Computed values

r2SCAN gives As<sub>3</sub>In<sub>4</sub>N in R3m, No. 160 (-1.6% isotropic strain within the (0001) plane) a V/N of 24.5 A^3/atom.